formula; symmetry; functional; elastic tensor component C44 [GPa]; elastic tensor component C55 [GPa]; elastic tensor component C66 [GPa]
TbIrGe; Pnma, No. 62; r2SCAN meta-GGA; 91.1; 69.2; 72.7